Calculated properties

transition-state theory on rev-vdW-DF2//r2SCAN+rVV10 predicts that the reaction [C4H9S]* + MoCl5 → Cl* + [C4H9S]MoCl4 at a full inhibitor layer of butanethiol (bound by BuSH → C4H9S* + ½ H2; 6.1 per nm²), less one molecule per cell, on bare W(110) (1.48 nm² cell, gas at 10 Pa) (remark: not checked against measurements; from a constrained structure, not a true saddle; the adsorbed precursor is ionized, so this holds only at about one per cell; the reference layer relaxed to a lower form; the top may be a constrained point on the way into the layer; with estimated vibrations) has a base-10 logarithm of the per-site net rate in s⁻¹ at 250 °C, assuming no competing reactions of 0.0, a base-10 logarithm of the per-site net rate in s⁻¹ at 400 °C, assuming no competing reactions of 1.9 and a base-10 logarithm of the per-site net rate in s⁻¹ at 550 °C, assuming no competing reactions of 1.5.
transition-state theory on optB88-vdW//r2SCAN+rVV10 predicts that the reaction O-[C6H12BO2]* + Hf(NMe2)4 → O-Hf(NMe2)3* + [C6H12BO2]NMe2 (Hf(NMe2)4 = tetrakis(dimethylamido)hafnium) at a full inhibitor layer of pinacolborane (bound by HBpin + H* → BC6H12O2* + H2; 3.3 per nm²), less one molecule per cell, on amorphous HfO2 with 6.7×10¹⁴ OH/cm² (supercell area 1.19 nm², p_gas = 10 Pa) (remark: not checked against measurements; from a constrained structure, not a true saddle; one patch of a glass that a learned potential made; the true top may be higher; with estimated vibrations) has a base-10 logarithm of the per-site net rate in s⁻¹ at 150 °C, assuming no competing reactions of -12.8, a base-10 logarithm of the per-site net rate in s⁻¹ at 250 °C, assuming no competing reactions of -11.8 and a base-10 logarithm of the per-site net rate in s⁻¹ at 350 °C, assuming no competing reactions of -11.1.
transition-state theory on optB88-vdW//r2SCAN+rVV10 gives the reaction O-H* + Ni(dmap)2 → O-Ni(dmap)* + Hdmap (Ni(dmap)2 = bis(1-dimethylamino-2-propoxo)nickel) on amorphous SiO2 with a methylated surface, used as a model of SiOCH, having 2.8 Si-CH3 and 1.4 OH per square nanometer (supercell area 1.45 nm², p_gas = 10 Pa) (remark: r2SCAN+rVV10 missed its lab check on sticking probabilities; a lower path may exist; a spin crossing wasn't calculated; its electronic state is in doubt; one patch of a glass that a learned potential made; the slab may have a lower form) a base-10 logarithm of the per-site net rate in s⁻¹ at 150 °C, assuming no competing reactions of -1.0, a base-10 logarithm of the per-site net rate in s⁻¹ at 250 °C, assuming no competing reactions of 2.6, a base-10 logarithm of the per-site net rate in s⁻¹ at 350 °C, assuming no competing reactions of 3.2 and a base-10 logarithm of the per-site net rate in s⁻¹ at 450 °C, assuming no competing reactions of 3.4.
transition-state theory on optB88-vdW//r2SCAN+rVV10 predicts that the reaction Ru(tmm)(CO)3 → Ru(tmm)(CO)2* + CO* (Ru(tmm)(CO)3 = tricarbonyl(trimethylenemethane)ruthenium) at a full inhibitor layer of butylsilane (bound by SiH3(nBu) → SiC4H11* + ½ H2; 5.6 per nm²) on bare TiN(100) slab (supercell area 1.78 nm², p_gas = 10 Pa) (remark: not checked against measurements; from a constrained structure, not a true saddle; its electronic state is in doubt; the final products' energy is unknown; with estimated vibrations) has a base-10 logarithm of the per-site net rate in s⁻¹ at 150 °C, assuming no competing reactions of -67.5, a base-10 logarithm of the per-site net rate in s⁻¹ at 250 °C, assuming no competing reactions of -55.0 and a base-10 logarithm of the per-site net rate in s⁻¹ at 350 °C, assuming no competing reactions of -46.5.
transition-state theory on rev-vdW-DF2//r2SCAN+rVV10 gives the reaction SiH3(NSi2H6) → SiH2(NSi2H6)* + H* at a full inhibitor layer of aniline (bound by aniline → C6H6N* + ½ H2; 5.4 per nm²), less one molecule per cell, on bare Cu(111) (1.48 nm² cell, gas at 10 Pa) (remark: not checked against measurements; an unconfirmed saddle; assumes that the H is carried off; the top may be a constrained point on the way into the layer; with estimated vibrations) a base-10 logarithm of the per-site net rate in s⁻¹ at 150 °C, assuming no competing reactions of -6.2, a base-10 logarithm of the per-site net rate in s⁻¹ at 250 °C, assuming no competing reactions of -5.4 and a base-10 logarithm of the per-site net rate in s⁻¹ at 350 °C, assuming no competing reactions of -4.8.
transition-state theory on rev-vdW-DF2//r2SCAN+rVV10 predicts that the reaction [C4H7O2]* + Ru(tmm)(CO)3 → [C4H7O2]Ru(tmm)(CO)2* + CO (Ru(tmm)(CO)3 = tricarbonyl(trimethylenemethane)ruthenium) at a full inhibitor layer of butanoic acid (bound by nPrCOOH → C4H7O2* + ½ H2; 6.3 per nm²) on clean Ru(0001) (supercell area 1.57 nm², p_gas = 10 Pa) (remark: not checked against measurements; from a constrained structure, not a true saddle; the final products' energy is unknown; with estimated vibrations) has a base-10 logarithm of the per-site net rate in s⁻¹ at 150 °C, assuming no competing reactions of -66.2, a base-10 logarithm of the per-site net rate in s⁻¹ at 250 °C, assuming no competing reactions of -53.8 and a base-10 logarithm of the per-site net rate in s⁻¹ at 350 °C, assuming no competing reactions of -45.3.